Ni3Cu2Al (P-3m1), (0001) surface, 6.2 Å film by r²SCAN+rVV10 (remark: doubtful) => mean density of states in a window of roughly ±0.2 eV centred on EF 1.040 states/eV per atom